At the PBEsol on HSE06 geometries level, carbon incorporated on the oxygen sublattice (C_O) in low quartz (silica) (charge -1, spin 1/2, about C1 symmetry, nucleus: O with 2 Si at 1.60 to 1.62 Å, 3.49 Å from the atom with the most spin) shows an isotropic hyperfine interaction with the oxygen-17 nucleus of -3.74 MHz, an axial component of the ¹⁷O hyperfine tensor, (A∥ − A_iso)/2 of -0.73 MHz, a C_Q(¹⁷O) of -5.29 MHz and a ∫(ρ↑ − ρ↓) dV over the atom's Voronoi cell of 0.011 electrons.
According to r2SCAN on HSE06 geometries, molybdenum incorporated on the hafnium sublattice (Mo_Hf) in monoclinic hafnium oxide in P21/c, #14 (charge -3, spin 1/2, about C1 symmetry, nucleus: O with 2 Hf at 1.99 to 2.08 Å and 1 Mo at 2.21 Å, 2.21 Å from the atom with the most spin) (remark: this charge is never the stable one; in a test radical the isotropic part was over 25% off the all-electron value) has an isotropic hyperfine interaction with the oxygen-17 nucleus of 0.15 MHz and an axial component of the ¹⁷O hyperfine tensor, (A∥ − A_iso)/2 of -1.16 MHz.
At the HSE06 hybrid DFT level, an interstitial nitrogen atom (N_i) in corundum (alumina) (charge +1, spin 1, about C1 symmetry, nucleus: O with 1 N at 1.26 Å and 2 Al at 1.86 to 2.16 Å, 1.26 Å from the atom with the most spin) (remark: a lower, rearranged state exists; the ground state is unsure) shows an isotropic hyperfine interaction with the oxygen-17 nucleus of -25.1 MHz, an axial component of the ¹⁷O hyperfine tensor, (A∥ − A_iso)/2 of 26.6 MHz, a C_Q(¹⁷O) of -6.48 MHz, a η_Q of 0.25, a ∫(ρ↑ − ρ↓) dV over the atom's Voronoi cell of 0.552 electrons and a s-orbital spin population in the atom's PAW sphere of 0.009 electrons.